When Ca₂TeCl₂ (P3̄m1, No. 164) is calculated with r2SCAN+rVV10, the ΔHf is -2.42 eV per atom.